Computed values

When Mo substituting for Mn in Hf2MnB2 in P4/mbm (1 in 6) is calculated with DFT-r2SCAN, the lattice constant a is 6.112 Å, the lattice constant c is 3.341 Å, the mean distance from the doped site to its 12 nearest neighbours is 2.708 Å and the change in volume per atom is 1.497 %.

We ran DFT-HSE06 on the (010) facet of CdHg<sub>4</sub>ZnS<sub>6</sub> in Cm, No. 8 (12.2 Å thick) and found that its surface energy is 0.21 J/m².

We ran LAK on a neutral Zn vacancy (site 2 of 4) in Mg3AgZn8 in P3m1 (36-atom cell) and found that its density of states within about 0.4 eV of the Fermi level is 0.231 states/eV per atom.

When the neutral oxygen self-interstitial (O<sub>i</sub>) in BaPtBiO<sub>6</sub> in P312, No. 149 (27-site supercell) is calculated with DFT-HSE06, the density of states within about 0.4 eV of the Fermi level is 0.383 states/eV per atom.

When the (001) facet of TaVB<sub>3</sub> in Cmcm, No. 63 (6.1 Å thick) is calculated with DFT-HSE06, the calculated band gap is 0.00 eV.

We ran DFT-HSE06 on Cd5SSe4 in I-4m2 and found that its energy of formation is -0.77 eV per atom.

We ran SG4 on the (010) facet of Sc<sub>3</sub>SiTe<sub>2</sub> in C2/m, No. 12 (18.0 Å thick) (remark: doubtful: it includes the strain energy of another functional's geometry) and found that its surface energy is 1.46 J/m².

When a nanosheet of LaFI<sub>2</sub> in P6<sub>3</sub>/mmc, No. 194 (2-layer-thick film) is calculated with BLYP+D3(BJ), the cleavage energy is 0.52 J/m².

We ran r2SCAN+SOC on the (010) surface of Sc2SbBi in Pbcm (10.8 Å film) and found that its density of states within about 0.2 eV of the Fermi level is 0.196 states/eV per atom.

We ran r2SCAN+SOC on Sc<sub>4</sub>Ir<sub>2</sub>In in R-3m, No. 166 and found that its density of states within about 0.4 eV of the Fermi level is 0.520 states/eV per atom.

When the (100) facet of Ca<sub>2</sub>Pd<sub>2</sub>Cu in Immm, No. 71 (6.4 Å thick) is calculated with HISS (remark: doubtful: it includes the strain energy of another functional's geometry), the surface energy is 0.98 J/m².

When rubidium incorporated on the cesium sublattice (Rb<sub>Cs</sub>) in Cs<sub>2</sub>SrCdAs<sub>2</sub> in P-4m2, No. 115 (1 of 8 replaced) is calculated with r2SCAN+D3(BJ), the substitution energy is 0.10 eV.

When Pd substituting for Au (8-fold site) in Ca2Au3Zn4Sn in C222 (1 in 9) is calculated with r2SCAN+rVV10, the substitution energy is -0.44 eV.

When a neutral sulfur-site vacancy (V<sub>S</sub>) (site 2 of 4) in CdS in R3m, No. 160 (Cd-rich case, periodic cell with 32 atoms) is calculated with DFT-HSE06, the defect formation energy is 1.50 eV.

We ran DFT-r2SCAN on the (110) surface of GdRhSi in Pnma (3.7 Å film) (remark: doubtful: it includes the strain energy of another functional's geometry) and found that its surface energy is 1.65 J/m².

We ran DFT-r2SCAN on Ir<sub>2</sub>CoAl in P3m1, No. 156 (remark: doubtful) and found that its shear modulus (Hill average) is 138.8 GPa, its Young's modulus (Hill average) is 350.4 GPa, its elastic constant C11 is 476.5 GPa, its elastic constant C12 is 143.4 GPa, its elastic constant C13 is 127.4 GPa and its elastic constant C33 is 462.7 GPa.

We ran BEEF-vdW on ruthenium incorporated on the bismuth sublattice (Ru<sub>Bi</sub>) in tetradymite-type Bi<sub>2</sub>Se<sub>2</sub>Te (1 of 14 replaced) (remark: doubtful: it includes the strain energy of another functional's geometry) and found that its substitution energy is 1.52 eV.

We ran HSEsol on the (010) facet of Sr<sub>3</sub>Au<sub>2</sub>Ga<sub>4</sub> in C2/m, No. 12 (9.0 Å thick) and found that its work function is 3.32 eV.

When the (110) facet of MgHf<sub>2</sub>S<sub>4</sub> in C2/m, No. 12 (10.2 Å thick) is calculated with DFT-HSE06, the density of states within about 0.2 eV of the Fermi level is 0.229 states/eV per atom.

When the (110) facet of ZrTi<sub>2</sub>V<sub>2</sub>N<sub>5</sub> in I4/mmm, No. 139 (8.5 Å thick) is calculated with TM, the density of states within about 0.2 eV of the Fermi level is 0.557 states/eV per atom.

When a neutral O vacancy (next to 1 Ni and 1 Sb) in Ba3NiSb2O9 in P-3m1 (30-atom cell, from the pure elements) is calculated with DFT-HSE06 (remark: doubtful: it includes the strain energy of another functional's geometry), the defect formation energy is 3.08 eV.

We ran DFT-HSE06 on the (11-20) surface of Ti3TaGa2C2 in P3m1 (4.6 Å film) (remark: doubtful: it includes the strain energy of another functional's geometry) and found that its surface energy is 2.70 J/m².

When a neutral Cu vacancy (16-fold site) in ScCu5 in F-43m (48-atom cell) is calculated with DFT-r2SCAN, the mean outward shift of the defect site's first shell of neighbours is 0.024 Å and the largest shift of a host atom is 0.033 Å.

When Y<sub>2</sub>Ni<sub>2</sub>Ga in Immm, No. 71 is calculated with HSE12s, the density of states within about 0.2 eV of the Fermi level is 0.448 states/eV per atom.

When CaGa4 in C2/m is calculated with r2SCAN+SOC, the calculated band gap is 0.00 eV.

We ran DFT-r2SCAN on a neutral interstitial nitrogen atom (N<sub>i</sub>) in Sc<sub>6</sub>Ga<sub>2</sub>O in Fm-3m, No. 225 (36-site supercell) and found that its largest shift of a host atom is 0.021 Å.

When the (100) facet of Ti<sub>4</sub>MoIr<sub>3</sub> in I4/mmm, No. 139 (10.9 Å thick) is calculated with DFT-HSE06, the calculated band gap is 0.00 eV.

When TlInB2O6 in R-3 is calculated with DFT (LDA) (remark: doubtful: it includes the strain energy of another functional's geometry), the energy of mixing from InBO3 and TlBO3 in the R-3c structure is -2.104 meV/atom.

We ran DFT-HSE06 on a neutral Te vacancy in CsRbTe in P4/nmm (24-atom cell) and found that its calculated widest gap near the Fermi level is 1.609 eV and its calculated gap between filled and empty levels is 1.032 eV.

We ran DFT-PBEsol on Cs<sub>2</sub>SbOF<sub>5</sub> in I4mm, No. 107 and found that its shear modulus (Hill average) is 5.28 GPa, its Young's modulus (Hill average) is 14.05 GPa, its elastic constant C11 is 21.14 GPa, its elastic constant C12 is 10.94 GPa and its elastic constant C13 is 10.16 GPa.

We ran DFT-HSE06 on the (11-20) facet of BaAuGe in P-6m2, No. 187 (8.9 Å thick) (remark: doubtful: it includes the strain energy of another functional's geometry) and found that its surface energy is 0.71 J/m².

When AgAlSiTe<sub>2</sub>Se<sub>2</sub> in C2, No. 5 is calculated with r2SCAN+D3(BJ) (remark: doubtful: it includes the strain energy of another functional's geometry), the energy of mixing from AgAlSiTe4 and AgAlSiSe4 in the I-4 structure is 12.79 meV/atom.